GGA-PBEsol run on PbSn2Se3 (lead tin selenide) (P-3m1) finished: c44 = 50.05 GPa, isotropic Poisson ratio (VRH) = 0.259, vL (polycrystal) = 3.729 km/s, polycrystalline shear wave velocity = 2.128 km/s, Debye temperature from elastic constants = 234.6 K